Computed values

Formula  Space group  Case  Method  Result  experiment
CaY2Ag2S5  Cm  -  PBEsol  density 4.49 g/cm³  -
BaTaS3  P6_3/mmc  -  vdW-DF3-opt2  density 6.02 g/cm³; energy above competing phases -13 meV/atom; states at Fermi level 0.26 per eV per atom  density = 5.8 g/cm³ (hexagonal, BaVS3 type)
KLiNiF6  F-43m  -  r²SCAN+U  density 3.18 g/cm³  -
Ta2ZnC  P63/mmc  -  r2SCAN  density 12.82 g/cm³; cohesive energy 6.70 eV/atom; states at Fermi level 0.231 per eV per atom  -
CsTaB2O6  Cm  -  r2SCAN  density 4.89 g/cm³; energy above competing phases -19 meV/atom; cohesive energy 6.60 eV/atom  -
MoO3·H2O  P21  -  r²SCAN+rVV10  density 3.86 g/cm³; energy above competing phases -5 meV/atom; cohesive energy 4.81 eV/atom  H2MoO4 (phase not stated): density = 3.112 g/cm³
SmVO4  Ia-3d  -  r2SCAN  density 5.33 g/cm³; energy above competing phases 143 meV/atom  -
Rb2NaTlCl4  R-3m  -  r²SCAN+rVV10  density 4.15 g/cm³; cohesive energy 3.20 eV/atom  -
SnSb2  P-3m1  -  r2SCAN  density 6.91 g/cm³; energy above competing phases 73 meV/atom; cohesive energy 2.72 eV/atom; states at Fermi level 0.51 per eV per atom  -
Mg11NiCu8Sn10  R3m  no spin  r2SCAN  density 5.56 g/cm³; cohesive energy 3.08 eV/atom; states at Fermi level 0.326 per eV per atom  -
CuMg3O4  Pm-3m  -  r2SCAN  density 4.50 g/cm³; cohesive energy 4.94 eV/atom; states at Fermi level 0.153 per eV per atom  -
3R beta-CuSCN  R3m  -  r2SCAN  density 2.98 g/cm³; energy above competing phases 286 meV/atom; cohesive energy 4.68 eV/atom  CuSCN (phase not stated): density = 2.846 g/cm³
lithium tetrabromoaluminate  I-4  -  r2SCAN  density 3.05 g/cm³; energy above competing phases -46 meV/atom; cohesive energy 3.21 eV/atom  -
CaPd2As2  P4/mmm  -  r2SCAN  density 6.97 g/cm³; energy above competing phases 42 meV/atom; cohesive energy 3.97 eV/atom; states at Fermi level 0.29 per eV per atom  -
BaTlPbBi  Pmmm  -  r²SCAN+rVV10  density 9.54 g/cm³; energy above competing phases 39 meV/atom; cohesive energy 3.09 eV/atom; states at Fermi level 0.40 per eV per atom  -
Ag4Br5Cl  Cm  -  r²SCAN+rVV10  density 5.69 g/cm³; energy above competing phases 54 meV/atom; cohesive energy 2.50 eV/atom  -